## monolayer GeSe in the SnS structure, at +2% strain along the zigzag axis with the other axis held, in a form with no polar shift, on the polar form's lattice
r2SCAN meta-GGA results
remark: not checked against measurements
relative energy (polar phase set to zero): 720.52 meV per 4-atom cell